Computed values

We ran r²SCAN+rVV10 on a film of cubic CsBr(110) on tetragonal PtS(101) and found that its work of separation per unit area is 0.514 J/m^2, its minimum interfacial distance is 2.67 Å and its potential step due to the interface dipole is -1.61 eV.

We ran r²SCAN+rVV10 on a film of fcc Pt(100) on tetragonal NbP(103), coincidence cell 2 and found that its work of separation per unit area is 4.17 J/m^2, its minimum interfacial distance is 2.24 Å and its work function difference (Pt minus NbP) is 0.825 eV.